First-principles data

With DFT (LDA), we obtain for scandium-doped wurtzite ZnO (4.17% of the cation sites) with 2.08% compensating cation vacancies (relaxed lattice parameters and positions (zero stress), one Zn45Sc2O48 SQS, no configurational averaging) (remark: the same calculation in r2SCAN+rVV10 missed its lab check) an ε_∞ perpendicular to c of 4.81 and an extraordinary component of the high-frequency dielectric tensor, E ∥ c of 4.87.
With DFT (r2SCAN), we obtain for Y-substituted wurtzite AlN (25% of all cation sites) with neighboring c-plane cation layers filled one by one (Al36Y12N48 periodic cell, no epitaxial constraint, relaxed lattice) (remark: the same calculation in r2SCAN+rVV10 missed its lab check; the cell is held, and may deform if free) an ε_∞ perpendicular to c of 5.37 and an extraordinary component of the high-frequency dielectric tensor, E ∥ c of 4.93.
With DFT (LDA), we obtain for wurtzite GaN with Mg on 12.5% of the cation sites and Mo on 4.17% of the cation sites (stress-free, one quasi-random Ga40Mg6Mo2N48 cell) (remark: the same calculation in r2SCAN+rVV10 missed its lab check) an ε_∞ perpendicular to c of 6.21 and an extraordinary component of the high-frequency dielectric tensor, E ∥ c of 6.58.
With r²SCAN+rVV10, we obtain for Zn and Ti co-doped wurtzite GaN (4.17% and 4.17% of cation sites, respectively) (relaxed lattice parameters and positions (zero stress), one Ga44Zn2Ti2N48 SQS, no configurational averaging) (remark: this method missed its lab check) an ε_∞ perpendicular to c of 5.55 and an extraordinary component of the high-frequency dielectric tensor, E ∥ c of 5.76.
With r²SCAN+rVV10, we obtain for Mg and Si co-doped wurtzite AlN (16.7% and 16.7% of cation sites, respectively) (relaxed lattice parameters and positions (zero stress), one Al32Mg8Si8N48 SQS, no configurational averaging) (remark: this method missed its lab check) an ε_∞ perpendicular to c of 4.24 and an extraordinary component of the high-frequency dielectric tensor, E ∥ c of 4.42.
With r²SCAN+rVV10, we obtain for Zn and Ti co-doped wurtzite GaN (16.7% and 16.7% of cation sites, respectively) ((0001) film, ε_xx = ε_yy = +2%, single SQS cell (Ga32Zn8Ti8N48)) (remark: this method missed its lab check) an ε_∞ perpendicular to c of 6.27 and an extraordinary component of the high-frequency dielectric tensor, E ∥ c of 6.46.
Calculations on ZnO (wurtzite), Be content 25% of cation sites ((0001) film, ε_xx = ε_yy = -1%, single SQS cell (Zn36Be12O48)) with r²SCAN+rVV10 (remark: this method missed its lab check) yield an ε_∞ perpendicular to c of 3.86 and an extraordinary component of the high-frequency dielectric tensor, E ∥ c of 3.97.
With DFT (PBEsol), we obtain for wurtzite AlN with La on 16.7% of the cation sites (stress-free, one quasi-random Al40La8N48 cell) (remark: the same calculation in r2SCAN+rVV10 missed its lab check) an ε_∞ perpendicular to c of 5.64 and an extraordinary component of the high-frequency dielectric tensor, E ∥ c of 5.77.
Calculations on GaN (wurtzite), B content 16.7% of cation sites (relaxed lattice parameters and positions (zero stress), one Ga40B8N48 SQS, no configurational averaging) with DFT (PBEsol) (remark: the same calculation in r2SCAN+rVV10 missed its lab check) yield an ε_∞ perpendicular to c of 5.77 and an extraordinary component of the high-frequency dielectric tensor, E ∥ c of 6.06.
With DFT (LDA), we obtain for Sr and Ti co-doped wurtzite AlN (25% and 25% of cation sites, respectively) (relaxed lattice parameters and positions (zero stress), one Al24Sr12Ti12N48 SQS, no configurational averaging) (remark: the same calculation in r2SCAN+rVV10 missed its lab check) an ε_∞ perpendicular to c of 6.33 and an extraordinary component of the high-frequency dielectric tensor, E ∥ c of 6.38.
Calculations on wurtzite Al0.67Sc0.33N with substitutional Ti (4.17% of cations) and substitutional C (4.17% of anions) (relaxed lattice parameters and positions (zero stress), one Al30Sc16Ti2C2N46 SQS, no configurational averaging) with r²SCAN+rVV10 (remark: this method missed its lab check) yield an ε_∞ perpendicular to c of 5.27 and an extraordinary component of the high-frequency dielectric tensor, E ∥ c of 5.54.
Calculations on AlN (wurtzite), Sc content 16.7% of cation sites ((0001) film, ε_xx = ε_yy = +1%, single SQS cell (Al40Sc8N48)) with r²SCAN+rVV10 (remark: this method missed its lab check) yield an ε_∞ perpendicular to c of 4.61 and an extraordinary component of the high-frequency dielectric tensor, E ∥ c of 4.83.
Calculations on wurtzite ZnO with Ca on 8.33% of the cation sites ((0001) film at -1% biaxial strain, one quasi-random Zn44Ca4O48 cell) with DFT (PBEsol) (remark: the same calculation in r2SCAN+rVV10 missed its lab check) yield an ε_∞ perpendicular to c of 4.85 and an extraordinary component of the high-frequency dielectric tensor, E ∥ c of 4.97.
Calculations on wurtzite AlN with La on 8.33% of the cation sites ((0001) film at -2% biaxial strain, one quasi-random Al44La4N48 cell) with DFT (LDA) (remark: the same calculation in r2SCAN+rVV10 missed its lab check) yield an ε_∞ perpendicular to c of 5.00 and an extraordinary component of the high-frequency dielectric tensor, E ∥ c of 5.22.
Calculations on Ca and Si co-doped wurtzite AlN (16.7% and 16.7% of cation sites, respectively) ((0001) film, ε_xx = ε_yy = -2%, single SQS cell (Al32Ca8Si8N48)) with DFT (r2SCAN) (remark: the same calculation in r2SCAN+rVV10 missed its lab check) yield an ε_∞ perpendicular to c of 4.44 and an extraordinary component of the high-frequency dielectric tensor, E ∥ c of 4.61.
With r²SCAN+rVV10, we obtain for wurtzite Al0.83Sc0.17N with Lu on 2.08% of the cation sites (stress-free, one quasi-random Al39Sc8LuN48 cell) (remark: this method missed its lab check) an ε_∞ perpendicular to c of 4.66 and an extraordinary component of the high-frequency dielectric tensor, E ∥ c of 4.85.
With DFT (LDA), we obtain for wurtzite Al0.67Sc0.33N with B on 8.33% of the cation sites ((0001) film at -1% biaxial strain, one quasi-random Al28Sc16B4N48 cell) (remark: the same calculation in r2SCAN+rVV10 missed its lab check) an ε_∞ perpendicular to c of 5.54 and an extraordinary component of the high-frequency dielectric tensor, E ∥ c of 5.82.
With DFT (LDA), we obtain for Ca and Ti co-doped wurtzite AlN (4.17% and 4.17% of cation sites, respectively) (relaxed lattice parameters and positions (zero stress), one Al44Ca2Ti2N48 SQS, no configurational averaging) (remark: the same calculation in r2SCAN+rVV10 missed its lab check) an ε_∞ perpendicular to c of 4.73 and an extraordinary component of the high-frequency dielectric tensor, E ∥ c of 4.98.
With DFT (PBEsol), we obtain for wurtzite ZnO with Li on 16.7% of the cation sites and Sc on 16.7% of the cation sites (stress-free, one quasi-random Zn32Li8Sc8O48 cell) (remark: the same calculation in r2SCAN+rVV10 missed its lab check) an ε_∞ perpendicular to c of 4.34 and an extraordinary component of the high-frequency dielectric tensor, E ∥ c of 4.44.
With DFT (r2SCAN), we obtain for aluminum-doped wurtzite Zn0.67Mg0.33O (4.17% of the cation sites) with 2.08% compensating cation vacancies (relaxed lattice parameters and positions (zero stress), one Zn29Mg16Al2O48 SQS, no configurational averaging) (remark: the same calculation in r2SCAN+rVV10 missed its lab check) an ε_∞ perpendicular to c of 3.53 and an extraordinary component of the high-frequency dielectric tensor, E ∥ c of 3.59.
With r²SCAN+rVV10, we obtain for Al0.67Sc0.33N (wurtzite), La content 8.33% of cation sites ((0001) film, ε_xx = ε_yy = -2%, single SQS cell (Al28Sc16La4N48)) (remark: this method missed its lab check) an ε_∞ perpendicular to c of 5.47 and an extraordinary component of the high-frequency dielectric tensor, E ∥ c of 5.57.
With DFT (PBEsol), we obtain for wurtzite AlN with Mg on 16.7% of the cation sites and Ta on 8.33% of the cation sites ((0001) film at +3% biaxial strain, one quasi-random Al36Mg8Ta4N48 cell) (remark: the same calculation in r2SCAN+rVV10 missed its lab check) an ε_∞ perpendicular to c of 5.06 and an extraordinary component of the high-frequency dielectric tensor, E ∥ c of 5.41.
Calculations on AlN (wurtzite), Sc content 25% of cation sites ((0001) film, ε_xx = ε_yy = -3%, single SQS cell (Al36Sc12N48)) with DFT (LDA) (remark: the same calculation in r2SCAN+rVV10 missed its lab check) yield an ε_∞ perpendicular to c of 5.13 and an extraordinary component of the high-frequency dielectric tensor, E ∥ c of 5.36.
Calculations on B and La co-doped wurtzite AlN (8.33% and 8.33% of cation sites, respectively) (relaxed lattice parameters and positions (zero stress), one Al40B4La4N48 SQS, no configurational averaging) with hybrid DFT (HSE06) (remark: the same calculation in r2SCAN+rVV10 missed its lab check) yield an ε_∞ perpendicular to c of 4.64 and an extraordinary component of the high-frequency dielectric tensor, E ∥ c of 4.71.
With DFT (r2SCAN), we obtain for cation-deficient wurtzite Ga0.75Sc0.25N with 4.17% of cation sites vacant to compensate O on 12.5% of anion sites (relaxed lattice parameters and positions (zero stress), one Ga34Sc12N42O6 SQS, no configurational averaging) (remark: the same calculation in r2SCAN+rVV10 missed its lab check) an ε_∞ perpendicular to c of 5.34 and an extraordinary component of the high-frequency dielectric tensor, E ∥ c of 5.37.
With r²SCAN+rVV10, we obtain for Ca and Zr co-doped wurtzite GaN (8.33% and 8.33% of cation sites, respectively) ((0001) film, ε_xx = ε_yy = -2%, single SQS cell (Ga40Ca4Zr4N48)) (remark: this method missed its lab check) an ε_∞ perpendicular to c of 5.64 and an extraordinary component of the high-frequency dielectric tensor, E ∥ c of 5.92.
With r²SCAN+rVV10, we obtain for Ca and Zr co-doped wurtzite AlN (8.33% and 8.33% of cation sites, respectively) ((0001) film, ε_xx = ε_yy = -1%, single SQS cell (Al40Ca4Zr4N48)) (remark: this method missed its lab check) an ε_∞ perpendicular to c of 4.67 and an extraordinary component of the high-frequency dielectric tensor, E ∥ c of 4.90.
With r²SCAN+rVV10, we obtain for Mg and Ta co-doped wurtzite AlN (25% and 12.5% of cation sites, respectively) ((0001) film, ε_xx = ε_yy = -3%, single SQS cell (Al30Mg12Ta6N48)) (remark: this method missed its lab check) an ε_∞ perpendicular to c of 4.74 and an extraordinary component of the high-frequency dielectric tensor, E ∥ c of 5.09.
Calculations on B and Lu co-doped wurtzite AlN (4.17% and 4.17% of cation sites, respectively) (relaxed lattice parameters and positions (zero stress), one Al44B2Lu2N48 SQS, no configurational averaging) with DFT (PBEsol) (remark: the same calculation in r2SCAN+rVV10 missed its lab check) yield an ε_∞ perpendicular to c of 4.73 and an extraordinary component of the high-frequency dielectric tensor, E ∥ c of 4.93.
With hybrid DFT (HSE06), we obtain for Ca and Zr co-doped wurtzite AlN (25% and 25% of cation sites, respectively) (relaxed lattice parameters and positions (zero stress), one Al24Ca12Zr12N48 SQS, no configurational averaging) (remark: the same calculation in r2SCAN+rVV10 missed its lab check) an ε_∞ perpendicular to c of 5.07 and an extraordinary component of the high-frequency dielectric tensor, E ∥ c of 5.23.
With r²SCAN+rVV10, we obtain for wurtzite AlN with In on 12.5% of the cation sites and Gd on 12.5% of the cation sites (stress-free, one quasi-random Al36In6Gd6N48 cell) (remark: this method missed its lab check) an ε_∞ perpendicular to c of 4.99 and an extraordinary component of the high-frequency dielectric tensor, E ∥ c of 5.16.
Calculations on wurtzite Al0.67Sc0.33N with substitutional Si (4.17% of cations) and substitutional C (4.17% of anions) (relaxed lattice parameters and positions (zero stress), one Al30Sc16Si2C2N46 SQS, no configurational averaging) with DFT (r2SCAN) (remark: the same calculation in r2SCAN+rVV10 missed its lab check) yield an ε_∞ perpendicular to c of 5.09 and an extraordinary component of the high-frequency dielectric tensor, E ∥ c of 5.38.